Simulation summary

- Co1 Cr1 Ti2(110) surface (space group Fm-3m), 4.2 Å thick: r2SCAN meta-GGA (remark: doubtful) surface energy 1.94 J/m²
- beta-USi<sub>2</sub>(11-20) surface (space group P6/mmm), 8.0 Å thick: DFT (PBEsol) surface energy 1.54 J/m²
- Ga1 Y1 Zr2(010) surface (space group Cmcm), 10.3 Å thick: PET-OMAD-S (machine-learned potential) surface energy 0.67 J/m²
- Ag3 Au2(001) surface (space group C2/m), 9.1 Å thick: EAM (force field) surface energy 1.12 J/m²
- SrGeF6 (space group R-3m), (11-20) surface, 7.1 Å film: HSE06 hybrid DFT surface energy 0.16 J/m²
- Al1 Sc2 Y1(110) surface (space group P4mm), 7.0 Å thick: PET-OMat-S (machine-learned potential) surface energy 0.98 J/m²
- TaW3Mo4 (space group Immm), (010) surface, 11.2 Å film: r2SCAN+SOC (remark: doubtful: it includes the strain energy of another functional's geometry) surface energy 3.21 J/m²
- As1 Fe3(0001) surface (space group P6<sub>3</sub>/mmc), 8.4 Å thick: r2SCAN+rVV10 (remark: doubtful: it includes the strain energy of another functional's geometry) surface energy 1.66 J/m²
- As2 Ga2 In1 Sb1(100) surface (space group I-4m2), 6.3 Å thick: HSE12 (remark: doubtful: it includes the strain energy of another functional's geometry) surface energy 0.62 J/m²
- As1 Sc2(100) surface (space group P4/nmm), 11.8 Å thick: HISS+SOC (remark: doubtful: it includes the strain energy of another functional's geometry) surface energy 1.18 J/m²
- Ag2HgGeS2Se2 (space group Fmm2), (110) surface, 11.5 Å film: HSE06 hybrid DFT surface energy 0.37 J/m²
- Ag1 I1 Te1(110) surface (space group C2/m), 11.7 Å thick: PET-OMat-S (machine-learned potential) surface energy 0.22 J/m²
- N5 Sc4 Y1(100) surface (space group I4/m), 14.4 Å thick: DFT (PBEsol) surface energy 1.70 J/m²
- Al3 As1 Ga2 Sb4(010) surface (space group Cm), 4.3 Å thick: r2SCAN meta-GGA surface energy 0.51 J/m²
- Cu1 La1 Pd1 Y1(110) surface (space group F-43m), 7.5 Å thick: HSEsol+SOC (remark: doubtful: it includes the strain energy of another functional's geometry) surface energy 1.01 J/m²
- Ba2 O8 Sn3(110) surface (space group C2/m), 17.1 Å thick: rigid-ion Morse (force field) surface energy 1.11 J/m²
- CdSn5Se6 (space group C2/m), (010) surface, 6.3 Å film: r2SCAN meta-GGA surface energy 0.47 J/m²
- Sc3Ni2Ga (space group P4/mmm), (110) surface, 4.5 Å film: BEEF-vdW (remark: doubtful: it includes the strain energy of another functional's geometry) surface energy 1.27 J/m²
- Ag3 Ga1 Pd4(100) surface (space group I4/mmm), 4.2 Å thick: DFT (PBEsol) surface energy 1.36 J/m²
- Sr2CuO2ClI (space group I4mm), (100) surface, 7.9 Å film: BEEF-vdW (remark: doubtful: it includes the strain energy of another functional's geometry) surface energy 0.68 J/m²
- TiRuRhZn (space group F-43m), (110) surface, 4.3 Å film: HSE06 hybrid DFT (remark: doubtful: it includes the strain energy of another functional's geometry) surface energy 2.23 J/m²
- Ag2CuSn (space group Pmmn), (100) surface, 4.6 Å film: PET-OMat-S (machine-learned potential) surface energy 0.64 J/m²
- Cu1 Mg1 Sb1(10-10) surface (space group P6<sub>3</sub>mc), 15.0 Å thick: PET-OMat-S (machine-learned potential) surface energy 0.80 J/m²
- Ir1 Mn1 Nb1 Ru1(110) surface (space group F-43m), 6.5 Å thick: r2SCAN meta-GGA surface energy 2.46 J/m²
- TiWB2 (space group Amm2), (110) surface, 6.6 Å film: HSE06 hybrid DFT (remark: doubtful: it includes the strain energy of another functional's geometry) surface energy 3.47 J/m²
- Zr4NiGa (space group I422), (100) surface, 13.3 Å film: r2SCAN+rVV10 surface energy 2.20 J/m²
- Cu1 Fr1 O2(100) surface (space group Cmcm), 5.5 Å thick: HSE06 hybrid DFT surface energy 0.10 J/m²
- Al1 Ti1(010) surface (space group Pmma), 17.4 Å thick: HSE06 hybrid DFT (remark: doubtful: it includes the strain energy of another functional's geometry) surface energy 1.64 J/m²
- Au5 Mg1 Sr1(100) surface (space group I-4m2), 14.3 Å thick: HSE06 hybrid DFT (remark: doubtful: it includes the strain energy of another functional's geometry) surface energy 0.87 J/m²
- Al1 La3 O1(100) surface (space group Cmcm), 5.7 Å thick: DFT (PBEsol) surface energy 0.97 J/m²
- Mg1 O6 Si2 Sn1(001) surface (space group C2/c), 5.1 Å thick: r2SCAN meta-GGA surface energy 0.70 J/m²
- Al1 Ba2(010) surface (space group C2/m), 6.8 Å thick: vdW-DF2 (remark: doubtful: it includes the strain energy of another functional's geometry) surface energy 0.32 J/m²